insertion reaction HfI4 + GeH2 → Hf(GeH2I)I3 in the gas phase
functional: ωB97X-D3(BJ)
remark: the bond is only partly broken in the product
entropy of reaction at 298 K and 1 bar: -143.4 J/(mol K)
zero-point energy difference (products minus reactants): 12.5 kJ mol⁻¹

amorphous Ga-Zn oxide (Ga:Zn = 1:1), O atom (bonded to 2 Ga and 1 Zn; 3.28 Å from the defect) at an O vacancy with one H 2.2 Å away (charge -1; as H on metal; the missing O was bonded to 2 Ga and 2 Zn; the metals nearest to the vacant site are Ga at 1.4 Å, Ga at 1.6 Å, Zn at 2.1 Å, Zn at 2.6 Å and Zn at 2.7 Å)
functional: HSE06 on r2SCAN geometries
remark: such values missed their lab check; a learned potential made the glass; metals trap two of the electrons
NQCC C_Q for ¹⁷O: 5.19 MHz

bixbyite In2O3 (space group Ia-3), point defect Tc_In, charge +1, spin 3/2, on the In site with 6 O at a mean 2.18 Å, about S6 symmetry, nucleus: Tc with 6 O at 2.04 Å, part of the defect and with the most spin
functional: r2SCAN on HSE06 geometries
remark: not checked against measurements
eQV_zz/h for the technetium-99 nucleus: -17.2 MHz

4H-SiC, C_Si–Cl_C pair, hk pair with h on the C sublattice and k on the Si sublattice, net magnetic moment 0 μB when the charge is +1 and 1 μB when it is 0
functional: HSE06 hybrid DFT
remark: the carrier changes its orbital on the way; depends on the cell's size; such barriers missed their lab check, and real ones can be far lower
Marcus barrier for electron capture in charge state +1: 0.00 eV
hole capture barrier from Marcus theory (initial charge state 0): 1.71 eV

amorphous ZrO2, reaction Zr-O + CH3OH → Zr-OCH3 + H-O of one molecule with one Zr-O bond, at one 2.01 Å bond picked for a low transition state, with the attacked Zr bonded to 7 O, and the leaving O to 2 Zr at an angle of 150° to the bond
functional: PBE0-D3(BJ) on r2SCAN+rVV10 geometries
remark: a learned potential made the glass
calculated E_g(Γ) before the molecule arrives: 6.01 eV

dissociation of adsorbed MoO2Cl2 into adsorbed MoO2Cl and Cl on Si-precovered Mo(321) (5.4 Si atoms per nm²), simulation cell of 1.11 nm² in the surface plane
functional: harmonic transition-state theory on rev-vdW-DF2
remark: this method missed its lab check on clean surfaces' barriers; it may split as it lands; the barrier may be too high, as the path starts above the reactants' lowest state; may be too fast, as any rise to the separated fragments isn't counted
log10 of the forward rate coefficient in s⁻¹ at 200 °C: 7.2
log10 of the forward rate coefficient in s⁻¹ at 300 °C: 8.3
log10 of the forward rate coefficient in s⁻¹ at 400 °C: 9.0

amorphous indium gallium zinc oxide with an atomic ratio of In:Ga:Zn = 1:2:1, Ga atom (bonded to 5 O; 3.92 Å from the defect) at an O vacancy (charge +2; the missing O was bonded to 1 In and 2 Zn; nearest metals Zn at 2.0 Å, In at 2.0 Å, Zn at 2.1 Å, Ga at 3.5 Å and In at 3.7 Å)
functional: r2SCAN meta-GGA
remark: not checked against measurements; a learned potential made the glass; includes a lasting rearrangement of the glass; without the cell's charged background, about 0.2 eV higher per unit of positive charge; with the core hole its sign may differ
ΔE_B(Ga 1s, initial state) with respect to the pristine-film Ga average: 0.20 eV
change in the atom's initial-state Ga 1s binding energy on introducing the defect: 0.28 eV

gas-phase dissociation Zr(OMe)4(NHMe2) → Zr(OMe)3(NHMe2) + OCH3
functional: B2GP-PLYP-D3(BJ)//ωB97X-D3(BJ)
remark: not checked against measurements
bond strength (BDE, 0 K): 4.93 eV

β-Si3N4(0001) with 6.0 OH and 6.0 NH per nm², etch step (*N)Si(OH)3 + H2O(g) + H2O(g) → *NH + H2O(g) + Si(OH)4(g) (H2O breaking the last Si-N back bond, with a second H2O as the proton's relay; once the site has reacted with 2 H2O), 1.50 nm² cell
functional: HSE06-D3(BJ)//r2SCAN+rVV10
remark: r2SCAN+rVV10 missed its lab check on barriers; a higher saddle may lie on the way; the reference surface relaxed to a lower form; the surface is metastable, as it has a lower form
ΔE‡ relative to the adsorbed reactants: 2.06 eV
transition-state energy relative to the separated reactants: 0.94 eV
activation energy of the reverse reaction starting from the adsorbed products: 2.40 eV

wurtzite AlN (space group P6_3mc), Si_Al–Va_N pair, charge -1, Cs symmetry, local vibrational mode: the highest of 2, mostly of atoms other than the defect's Si, in a phonon gap
functional: r2SCAN meta-GGA
remark: its lab check passed, but had no case like this
harmonic vibrational frequency shift on substituting ³⁰Si for the defect's ²⁸Si: -1.0 1/cm
Δω_harm (¹⁴N → ¹⁵N at an N site 1.86 Å from the defect Si): -3.5 1/cm

alpha-Al2O3, C_O–Si_Al pair, charge 0, spin 1/2, about C1 symmetry, nucleus: Si with 5 O at 1.79 to 1.99 Å and 1 C at 1.80 Å, part of the defect, 1.8 Å from the atom with the most spin
functional: PBEsol on HSE06 geometries
spin-up minus spin-down electron count in the atom's Voronoi cell: 0.013 electrons

a shorted capacitor of polar (Pca21) HfO2 (001) between Mo(110) electrodes, 8 cation planes thick, bcc Mo strained to fit the film, abrupt single-domain model, polarization counted from cubic fluorite, with 1 O added for each outermost cation at its top interface, polarized toward the top interface
functional: r2SCAN+rVV10
remark: not checked against measurements; an energy is sensitive to the k-mesh; includes any change in the interface's reconstruction
energy relative to the stoichiometric interface (O2 reference at 0 K, uncorrected): -4.34 eV per O added

gas-phase reaction Mo(CH3O)2F4 + CH3OH → Mo(CH3O)3F3 + HF
functional: ωB97X-V
r(Mo–O) for the bond formed in the first product: 1.82 Å
BO_Mayer(Mo–O) of the new bond in product 1: 1.08
Hirshfeld partial charge on the Mo atom of the first product: 1.02 e

β-Ga2O3 (space group C2/m), point defect Co_Ga, at the 4i position with 6 O nearest neighbours at 2.00 Å on average
functional: HSE06 hybrid DFT
remark: this method missed its lab check on levels
zero-phonon transition energy for electron capture by the q = +1 defect: 3.26 eV
lattice reorganization energy λ (e⁻ capture, initial q = +1): 0.71 eV
average phonon energy ⟨ħω⟩ for electron trapping at a defect of charge +1: 81 meV
HR factor S, lower limit (e⁻ capture, charge state +1): 8.7
classical barrier for electron capture by multiphonon emission at a center of charge +1: 2.30 eV
free-to-bound emission peak (radiative electron capture, initial q = +1): 2.55 eV

supported Mn_6 cluster on a single layer of MoS2, most stable structure located, not reacted with the substrate
functional: rev-vdW-DF2
remark: the same calculation in r2SCAN+rVV10 missed its lab check
−E_form per atom of the adsorbed cluster, relative to isolated adatoms (positive = stable): 0.93 eV
energy cost of splitting off one atom as an isolated adatom: 0.90 eV

bare RuAl(110), ordered monolayer of the phosphonic acid C6H7O3P (R-PO(OH)2 → RPO3H* + ½ H2, R = phenyl)
functional: BEEF-vdW on rev-vdW-DF2 geometries
remark: not checked against measurements; r2SCAN+rVV10's magnetism here may be an artefact; a small difference, which magnifies errors; at one density or more, a ring has leant over, and binds through its carbons
ΔE per added molecule (3.19 → 3.99 molecules/nm², ΔE < 0 favorable): -3.2 eV